1. Tl2HgGeTe4 (space group I-42m), (001) surface, 10.5 Å film: HSE electron work function 5.22 eV
2. La2BiTe (space group R-3m), (11-20)-oriented surface, 9.2 Å thick layer: r²SCAN electron work function 3.07 eV
3. MgIr8, (110)-oriented film, parent-cubic {100} orientation, thickness of about 12 Å, with replacement of the outermost iridium by cobalt: r²SCAN electron work function 4.11 eV
4. WB4 (tungsten tetraboride) (space group P6_3/mmc), (10-10)-oriented surface, 7.6 Å thick layer: HSE electron work function 5.39 eV
5. Ni6SiS2 (space group I4mm), (100) surface, 3.5 Å film: GGA-PBEsol electron work function 4.81 eV
6. Rb2RuCl4Br2 (space group I4/mmm), (100)-oriented surface, 14.2 Å thick layer: GGA-PBEsol electron work function 5.81 eV
7. SrAg4 (space group I4/mmm), (100)-oriented surface, 6.4 Å thick layer: v2-sregTM electron work function 3.61 eV
8. TiNb2Zn6 (space group P6/mmm), (10-10) surface, 6.3 Å film: r²SCAN electron work function 4.92 eV